Computed values

| formula | symmetry | method | mean Bader effective charge Q<sub>B</sub> of Mg [e] | mean Bader effective charge Q<sub>B</sub> of Pt [e] | mean Bader effective charge Q<sub>B</sub> of Al [e] |
|---|---|---|---|---|---|
| Al<sub>3</sub>PtMg<sub>2</sub> | No. 194 | DFT (r2SCAN) | 1.60 | -4.44 | 0.41 |